First-principles data

* gas-phase dissociation Hf(CF3)(OMe)3 → Hf(CF3)(OMe)2 + OCH3: r²SCAN-D4//ωB97X-D3(BJ) (remark: not checked against measurements) BDE at 0 K 5.24 eV
* SbBr(NH2) + Br channel of gas-phase SbBr2(NH2) dissociation: ωB97M-V//ωB97X-D3(BJ) (remark: not checked against measurements) BDE at 0 K 2.79 eV